TiS2Br2 (C2/m) by PET-OMat-S+D3(BJ) (machine-learned potential) => shear modulus (Hill average) 14.41 GPa, Young's modulus (Hill average) 36.02 GPa, highest zone-centre vibration of the computed cell 559.5 cm⁻¹, Poisson's ratio (Hill average) 0.250
AlAuBaGe2 (I4mm) by OFR2 => formation energy -0.52 eV per atom
NiIr4Si2 (R-3m), biaxially strained by +3% in the (0001) plane by r2SCAN => lowest optical phonon at the zone centre (negative if imaginary) 100.5 cm⁻¹
AlOsMoLi (F-43m), biaxially strained by -1.2% in the (001) plane by PBEsol => density of states within about 0.2 eV of the Fermi level 0.129 states/eV per atom, energy relative to the unstrained cell 3.266 meV/atom, mean in-plane stress, positive in tension -3.170 GPa